{"formula": "TeSe₂", "sg": "R3̄m", "xc": "rVV10", "mean atomic volume [Å³ per atom]": 29.0}
{"formula": "AuIn₂", "sg": "Fm3̄m", "case": "+1% biaxial strain in (110), no Poisson relaxation", "xc": "GGA-PBEsol", "electronic DOS in a window of about ±0.2 eV centered on the Fermi energy [states/eV per atom]": 0.348, "average Fermi velocity [10⁵ m/s]": 11.52, "strain-induced change in total energy [meV/atom]": 1.964, "direction-averaged in-plane stress σip (positive for tension) [GPa]": 1.423}
{"formula": "PNO₂F₆", "sg": "C2/m", "xc": "optB88-vdW", "remark": "without LO-TO splitting", "highest optical phonon frequency at Γ [1/cm]": 2268}
{"formula": "Al₃Zn₂Sn", "sg": "P4/mmm", "xc": "PET-MAD-S 1.6 (machine-learned potential)", "lowest ω_opt(Γ) (< 0 if imaginary) [1/cm]": -26.45}
{"formula": "RbBe₂F₅", "sg": "C2", "case": "[010]–[100] shear strain: +3%", "xc": "GGA-PBEsol", "strain-induced change in total energy [meV/atom]": 0.769, "shearing stress [GPa]": 0.569}
{"formula": "La₂InGa₃Al₄", "sg": "Amm2", "xc": "MACE-MPA-0 (machine-learned potential)", "formation energy from the elements [eV atom⁻¹]": -0.44}
{"formula": "TiPdGeSi", "sg": "Pmn21", "xc": "HSE", "lowest ω_opt(Γ) (< 0 if imaginary) [1/cm]": 103.4}
{"formula": "W₂NiAl₃", "sg": "R3̄m", "xc": "DFT-LDA", "electronic DOS in a window of about ±0.2 eV centered on the Fermi energy [states/eV per atom]": 0.415}
{"formula": "LiTaIrGa", "sg": "F4̄3m", "xc": "MVS", "directionally averaged hole effective mass (harmonic mean) [m0]": 0.343}
{"formula": "SrCuSi", "sg": "P4/nmm", "xc": "r²SCAN", "mass density [g cm⁻³]": 4.583, "average nearest-neighbor distance [Å]": 2.684, "unit-cell edge length a [Å]": 4.291, "unit-cell parameter c [Å]": 7.053, "⟨dNN⟩ (Cu site, 4-fold coordination) [Å]": 2.466}
{"formula": "monoclinic Ba₂BiSbO₆", "case": "+3% [100] uniaxial strain, lateral dimensions fixed", "xc": "r²SCAN", "strain-induced change in total energy [meV/atom]": 9.200, "uniaxial tensile stress (negative in compression) [GPa]": 5.992}
{"formula": "Ti3Mn", "sg": "Immm", "case": "at 1.5 GPa", "xc": "BEEF-vdW", "mean atomic volume [Å³ per atom]": 15.1}
{"formula": "CsBeBrCl₂", "sg": "Cc", "xc": "r²SCAN+D3(BJ)", "remark": "without LO-TO splitting", "highest optical phonon frequency at Γ [1/cm]": 606}
{"formula": "Pb2SiGe3", "sg": "Cm", "case": "on the lattice of Sn2SiGe3", "xc": "HSE", "electronic DOS in a window of about ±0.2 eV centered on the Fermi energy [states/eV per atom]": 0.024}
{"formula": "MoRhAg", "sg": "Imm2", "xc": "PET-OMat-S (machine-learned potential)", "formation energy from the elements [eV atom⁻¹]": 0.18}
{"formula": "Ga₂SiSe", "sg": "I4̄2d", "xc": "DFT-LDA", "elastic stiffness c13 [GPa]": 50.56, "elastic stiffness c33 [GPa]": 102.9, "elastic stiffness c44 [GPa]": 44.79, "Poisson's ratio νH in the Hill approximation": 0.278, "aggregate compressional wave velocity VP [km/s]": 5.044, "polycrystalline transverse sound velocity [km/s]": 2.797}